compound	symmetry	system	functional	remark	result
beta-Si3N4	-	phosphorus-on-silicon substitution, BTE-RTA, T = 300 K, q = +1, n_def = 1e20 cm⁻³, carrier-phonon scattering not included	r²SCAN + T-matrix and Boltzmann transport	this method missed its lab check on dopants that give free carriers; the defect's scattering is probably a little low; this method makes the pure crystal's conductivity far too high	frequency at which the cumulative κL reaches 50% of its total 4.7 THz; MFP at the 50% point of the phonon thermal conductivity accumulation function 280 nm
the reaction AlH(CH3)2Cl* → AlH(CH3)Cl* + CH3* on Al/Ni-terminated NiAl(110)	-	-	harmonic transition-state theory on rev-vdW-DF2	this method missed its lab check on barriers; an earlier saddle may be higher	lg(k_fwd/s⁻¹) at 200 °C 7.4; lg(k_fwd/s⁻¹) at 300 °C 8.1; lg(k_fwd/s⁻¹) at 400 °C 8.6; log10 of the reverse rate constant in s⁻¹ at 300 °C, per site at unit coverages 4.0
Ni2NbAl	Fm-3m	-	HSE06	not checked against measurements; the lattice has imaginary phonons at 295 K in one or more functionals	AFS (sum of spin-up and spin-down) 22.3 Å⁻²; vF (Fermi-surface average) 5.27 ×10⁵ m/s; g(EF), electronic density of states per atom at the Fermi level 0.355 states/(eV atom)
the reaction CC(O)CHCO* → OCCHCO* + C* on Ru(10-11)	-	-	harmonic transition-state theory on optB88-vdW//rev-vdW-DF2	the same calculation in rev-vdW-DF2 missed its lab check on barriers	lg(k_fwd/s⁻¹) at 200 °C 5.7; lg(k_fwd/s⁻¹) at 300 °C 7.2; lg(k_fwd/s⁻¹) at 400 °C 8.3; log10 of the reverse rate constant in s⁻¹ at 300 °C, per site at unit coverages -0.5
SrHfO3 (perovskite, 8 f.u.) with 1 Y-for-Hf and 1 Nb-for-Hf substitutions	-	lowest arrangement found, stress-free, space group P-1, pseudocubic axes a ≤ b ≤ c, single domain at 0 K and fixed strain	LDA	not checked against measurements	relative permittivity εr in the a direction from the D–E chord between ±1 MV/cm 41.7; a-axis polarisation induced by a field of 1 MV/cm 3.60 μC cm⁻²; stored energy density at 1 MV/cm along a 1.78 J/cm³
the reaction MoH2Cp2* → MoH2(cyclo[CCHCHCHCH])(Cp)* + H* on Mo(110) precovered with 4.6 H per nm²	-	1.75 nm² cell	harmonic transition-state theory on RPBE//rev-vdW-DF2	may be too fast, as any rise to the separated fragments isn't counted	lg(k_fwd/s⁻¹) at 200 °C 3.6; lg(k_fwd/s⁻¹) at 300 °C 5.3; lg(k_fwd/s⁻¹) at 400 °C 6.4; log10 of the probability of reaction per impinging gas molecule at 300 °C, provided the layer does not block it 0.0
aqueous [Cu(CN)(H2O)3]	-	roughly tetrahedral, singlet, ligand bound by 1 C; ligand, in any protonation state: cyanide	B3LYP-D4/C-PCM with 12 explicit outer waters	-	average Cu–C bond distance to the ligand 1.881 Å; mean Cu–O(water) bond distance 2.198 Å; total number of HBs donated to the outer solvating waters 6; number of H-bonds accepted from outer-shell waters 5
TaF5 adsorbed on Si(100)-(2×1) with one OH and one H per dimer, all OH on the same side of the row	-	non-dissociative adsorption, θ = 0.85 nm⁻²	HSE06-D3//r²SCAN+rVV10	not checked against measurements; counts from the monomer, though the vapour can be largely dimers	energy of adsorption, negative when adsorption is favorable -1.50 eV
polar Pca2₁ phase of ZrO2 with 18.8 cat.% Gd and compensating vacancies on 4.69% of O sites	-	zero pressure, one Zr26Gd6O61 SQS	LDA	not checked against measurements; the polar phase is strongly distorted; a more distorted form of the stress-free polar phase is lower	mean electronic dielectric constant 5.27
the gas-phase dissociation GaMe(OtBu) → GaMe + OtBu	-	-	ωB97M-V//ωB97X-D3(BJ)	not checked against measurements	bond dissociation energy (BDE) at 0 K 2.31 eV
pristine (100) surface of TiN	-	reaction [C2H3O2]* + Mo(PhEt)2 → [C2H3O2]Mo(PhEt)* + PhEt (Mo(PhEt)2 = bis(ethylbenzene)molybdenum) at a full inhibitor layer of acetic acid (bound by AcOH → C2H3O2* + ½ H2; 5.6 per nm²), 1.78 nm² surface unit cell, gas-phase pressure of 10 Pa	transition-state theory on rev-vdW-DF2//r²SCAN+rVV10	not checked against measurements; a spectator ligand has slipped on or left its metal; an unconfirmed saddle; with estimated vibrations	Arrhenius activation energy for reaction from the adsorbed state (250 °C) 3.60 eV; log10 of the rate constant from the adsorbed state in s⁻¹ at 250 °C -21.9; log10(k_−1/s⁻¹) for the reverse step at 250 °C -1.9; decadic logarithm of the reaction probability per incident molecule at 250 °C -37.5
interstitial In in amorphous Al2O3	-	charge state +3, averaged over the lowest-energy site in each cell	r²SCAN	this method missed its lab check; a learned potential made the glass	minimum interatomic distance to In 2.08 Å